formula & space group & case & functional & remark & result \\
\hline
tetragonal Ag$_2$InAlSe$_4$ & I$\bar{4}$ & Cr$_{In}$ & r2SCAN+rVV10 with HSE06 band edges & - & PL FWHM (300 K, electron capture, initial charge +1) 0.27 eV \\
2H-WSe$_2$ & P6$_3$/mmc & H$_{i}$ & HSE06 & - & 300 K emission peak width (FWHM) for capture of a VBM hole by the 0 charge state 0.37 eV \\
Pd3P2S8 & P-3m1 & Br on S's site, site 2d at 1/3 2/3 0.6 & r2SCAN+rVV10 with HSE06 band edges & further charges may be stable & 300 K emission peak width (FWHM) for capture of a VBM hole by the -1 charge state 0.39 eV \\
tetragonal ordered Hg$_{0.25}$Cd$_{0.75}$Te & I$\bar{4}$2m & V$_{Hg}$ & r2SCAN+rVV10 with HSE06 band edges & - & PL FWHM (300 K, electron capture, initial charge -1) 0.32 eV \\
orthorhombic CaZrO3 & Pnma & Li on Ca's site & DD-RSH-CAM & - & PL FWHM (300 K, electron capture, initial charge 0) 0.77 eV \\
YCo3O6 & C2/m & F on O's site, site 8j at 0.23 0.33 0.69 & r2SCAN with HSE06 band edges & further charges may be stable & 300 K emission peak width (FWHM) for capture of a VBM hole by the 0 charge state 0.49 eV \\
Sr6Y2Al4O15 & C2 & Mn on Y's site & r2SCAN with HSE06 band edges & - & 300 K emission peak width (FWHM) for capture of a VBM hole by the -1 charge state 0.74 eV \\
orthorhombic CuPdSbS$_3$ & P2$_1$2$_1$2$_1$ & vanadium replacing Cu & r2SCAN with HSE06 band edges & further charges may be stable & 300 K emission peak width (FWHM) for capture of a VBM hole by the +1 charge state 0.22 eV \\